First-principles data

At the r²SCAN+rVV10 level, CsK2Na3Br6 (C2/m, No. 12) shows a formation energy from the elements of -1.86 eV atom⁻¹.

According to r2SCAN, CoIrPt (I4mm, No. 107) has a plasma energy of 6.07 eV, an rms Fermi velocity ⟨v_F²⟩^(1/2) of 4.10 ×10⁵ m/s, a bulk resistivity × electron mean free path of 6.29 ×10⁻¹⁶ Ω m², a minimum plasma frequency of 3.54 eV, a highest plasma frequency ω_p in any direction of 7.00 eV and a product of bulk resistivity and mean free path (ρ_0λ) along the optimal axis of 4.81 ×10⁻¹⁶ Ω m².

At the r2SCAN level, TaPd6Te (P4/mmm, No. 123) shows an ε_2 at 0.5 eV excluding the intraband (Drude) term of 55, an ε_2 at 0.75 eV excluding the intraband (Drude) term of 23, an ε_2 at 1 eV excluding the intraband (Drude) term of 18, an ε_2 at 1.25 eV excluding the intraband (Drude) term of 22, an ε_2 at 1.5 eV excluding the intraband (Drude) term of 28 and an ε_2 at 2 eV excluding the intraband (Drude) term of 27.

At the HSE06 level, Sr2(SeO4)F2 (C2/c, No. 15) shows a calculated band-gap energy of 6.16 eV.

At the r2SCAN level, ErMo6Se8 (R-3) shows a shear elastic modulus of 38.9 GPa, an elastic modulus (E) of 101 GPa, a Poisson's ratio of 0.29, a calculated density of 7.45 g/cm3, a B of 77.7 GPa and a universal anisotropy index A^U of 1.3.

According to r²SCAN+rVV10, HgVSe2 (P63/mmc) has a N(E_F) with SOC of 0.24 per eV per atom.

According to r2SCAN, Hf2TaAg (P4/mmm, No. 123) has an electronic DOS at the Fermi energy of 0.64 per eV per atom.

At the r2SCAN level, YMgB (Cmcm, No. 63) shows a zz component of the Y electric-field-gradient tensor in its principal axis system of 5.42 ×10²¹ V/m², an electric field gradient asymmetry η at the yttrium nucleus of 0.28, a zz component of the Mg electric-field-gradient tensor in its principal axis system of -0.29 ×10²¹ V/m², an electric field gradient asymmetry η at the magnesium nucleus of 0.26, a Mg NQCC (absolute value) of 1.37 MHz and a highest Mg NQR frequency of 0.407 MHz.

According to r2SCAN, Y3CoNi (C2/m) has a zz component of the Co electric-field-gradient tensor in its principal axis system of 3.43 ×10²¹ V/m², an electric field gradient asymmetry η at the cobalt nucleus of 0.79, a Co NQCC (absolute value) of 34.8 MHz, a highest Co NQR frequency of 6.96 MHz, a zz component of the Ni electric-field-gradient tensor in its principal axis system of -3.96 ×10²¹ V/m² and an electric field gradient asymmetry η at the nickel nucleus of 0.10.

According to r²SCAN+rVV10, Nd3S2Br5 (Pnma, No. 62) has a V/N of 27.7 Å³ per atom.

At the r2SCAN level, NbCoB2 (Pnma) shows a real relative permittivity (n² − k²) at 633 nm of 2.6 and a dielectric loss factor ε″ at 633 nm wavelength of 22.

At the r²SCAN+SOC level, BaCoTeO6 (C2, No. 5) shows a magnetic anisotropy constant K of 0.25 MJ/m³ and a magnetic anisotropy energy (MAE) of 0.21 meV per magnetic atom.

According to r²SCAN+U, Ba4Y2Cu5PdO14 (Pmmm, No. 47) has a Pd 4d orbital occupancy per atom of 8.3, a normalized first moment of the occupied Pd 4d projected density of states about E_F of -3.22 eV, an O 2p orbital occupancy per atom of 5.1 and a normalized first moment of the occupied O 2p projected density of states about E_F of -2.45 eV.

According to r2SCAN, FeCo6 (I4/mmm, No. 139) has a plasma energy of 7.40 eV, an rms Fermi velocity ⟨v_F²⟩^(1/2) of 5.34 ×10⁵ m/s, a bulk resistivity × electron mean free path of 6.46 ×10⁻¹⁶ Ω m², a minimum plasma frequency of 7.28 eV, a highest plasma frequency ω_p in any direction of 7.46 eV and a product of bulk resistivity and mean free path (ρ_0λ) along the optimal axis of 5.86 ×10⁻¹⁶ Ω m².

At the r²SCAN+U level, CsNpSbO6 (Imma, No. 74) shows an average net Bader charge per Cs atom of 0.92 e, an average net Bader charge per Np atom of 2.90 e, an average net Bader charge per Sb atom of 3.12 e and an average net Bader charge per O atom of -1.16 e.

According to r2SCAN, HfW3Fe8 (P3m1, No. 156) has an electronic DOS at the Fermi energy of 0.85 per eV per atom.